DFT results

DFT (LDA) predicts that zinc blende ZnO doped with In on 4.17% of cation sites, charge-compensated by cation vacancies on 2.08% of cation sites (stress-free, one quasi-random Zn45In2O48 cell) (remark: the same calculation in HSE06 missed its lab check) has a computed bandgap (counting any defect levels) of 0.50 eV. DFT (LDA) gives Lu+Nb co-substituted ZrO₂ with the tetragonal P42/nmc structure (cation-site fractions: 3.12% Lu, 3.12% Nb) (stress-free, one quasi-random Zr30LuNbO64 cell) (remark: not checked against measurements) a computed bandgap (counting any defect levels) of 3.19 eV. HSE06 on r2SCAN+rVV10 geometries predicts that polar Pca2₁ ZrO₂ with cation-site Nb and anion-site N fractions of 3.12% and 1.56% respectively (stress-free, one quasi-random Zr31NbO63N cell, lowest unconstrained path found for polarization reversal in 32 formula units) has a computed bandgap (at the transition state) of 4.75 eV. HSE06 on r2SCAN+rVV10 geometries gives AbA BcB CaC AbA BcB CaC AbA BcB-stacked 8-layer MoSe₂ (sites lettered from the bottom, anions in capitals) (remark: not checked against measurements) a computed bandgap of 1.33 eV. HSE06 on r2SCAN+rVV10 geometries gives perovskite SrTiO3 with 2 Gd for Sr and 1 Sr vacancy in 4 formula units (lowest arrangement found, stress-free, space group Pm) (remark: not checked against measurements; 4f levels left out) a computed bandgap of 4.14 eV. HSE06 on r2SCAN+rVV10 geometries predicts that B1-phase AlN with Mg occupying 25% and Hf occupying 25% of cation sites (stress-free, one quasi-random Al24Mg12Hf12N48 cell) (remark: this method missed its lab check) has a computed bandgap (counting any defect levels) of 2.60 eV. hybrid DFT (HSE06) gives wurtzite GaN with 18.8% Zn on the cation sublattice compensated by V_N on 6.25% of N sites (stress-free, one quasi-random Ga39Zn9N45 cell) (remark: this method missed its lab check) a computed bandgap (counting any defect levels) of 1.72 eV. hybrid DFT (HSE06) predicts that wurtzite GaN with 25% Ca and 25% Sn on the cation sublattice (stress-free, one quasi-random Ga24Ca12Sn12N48 cell) (remark: this method missed its lab check) has a computed bandgap (counting any defect levels) of 1.14 eV.